Simulation summary

N3≡Ga• dangling bond near the SiO2/GaN polar-face interfaces, 0.7 Å into the GaN from interface 1, the Ga face, (0001), of GaN against SiO2, total charge 0, reaction: Ga• + HCl → Ga-Cl + H | r²SCAN+rVV10 (remark: one path at one site in one model; the released atom ends up bonded, not free; an end point may not be fully relaxed; not checked against measurements) | energy of the final state relative to the neutral dangling bond alone and HCl in the gas 0.64 eV
Si dangling bond back-bonded to two O and one Ge near the SiO2/Ge(001) interface, 1.1 Å into the amorphous SiO2 from interface 2, total charge 0, reaction: Si• + HCl → Si-Cl + H | HSE06 hybrid DFT (remark: one path at one site in one model; the products have a lower arrangement; not checked against measurements) | energy of the final state relative to the neutral dangling bond alone and HCl in the gas 0.77 eV
interfacial Ge dangling bond (Si₂Ge back-bonds) at SiO2 on unstrained Si0.5Ge0.5(001), 0.9 Å into the Si0.5Ge0.5 from interface 1, total charge 0, reaction: Ge• + HCl → Ge-Cl + H | r2SCAN meta-GGA (remark: one path at one site in one model; the released atom ends up bonded, not free; an end point may not be fully relaxed; the path dips below its end; the products have a lower arrangement; not checked against measurements) | energy of the final state relative to the neutral dangling bond alone and HCl in the gas 0.46 eV